Computed values

a-InGaZnO4 (cooling rate 270 K/ps), In atom (bonded to 6 O at 2.11 to 2.35 Å), quenched sample no. 7, free of defects / r2SCAN with semicore states (remark: such values missed their lab check, which had only other elements; a learned potential made the glass) / quadrupole coupling constant C_Q of ¹¹⁵In: -195 MHz